First-principles data

orthorhombic Mn2C (No. 58) by r²SCAN -> formation energy -0.1 eV per atom
tetragonal Y8Si (No. 123) by r²SCAN -> calculated density 4.08 g/cm^3, decomposition energy (negative if stable) 203 meV/atom, crystal binding energy relative to isolated atoms 4.21 eV per atom, density of states at the Fermi level 0.96 per eV per atom
monoclinic Nb4MnFeGe (No. 10), double counting: fixed, bands: r2scan, kelvin: 600 by r²SCAN+DMFT at 600 K with a fixed double counting, paramagnetic -> DMFT gap in the paramagnetic phase 0.0 eV, largest persistent on-site moment along one axis in the paramagnetic DMFT solution 1.10 μ_B, maximum DMFT instantaneous local moment √⟨m_z²⟩ 2.28 μ_B
MgGa2GeO6 (C2/c) by r²SCAN -> calculated band gap E_g 3.3 eV